Calculations on InAlAg₂Te₄ (space group C2) with RPBE (remark: doubtful: it includes the strain energy of another functional's geometry) yield an energy relative to the composition-weighted average of AgInTe₂ and AgAlTe₂ in their I4̄2d forms of 0.670 meV atom⁻¹.